With DSH, we obtain for C10H4F2O2Se [Pnma, No. 62] a calculated electronic band gap of 6.0 eV.
With PBEsol+D3(BJ), we obtain for cubic SnK2Cl6 [Fm-3m, No. 225] (under uniaxial strain of -0.75% in the [110] direction) a calculated electronic band gap of 2.3 eV.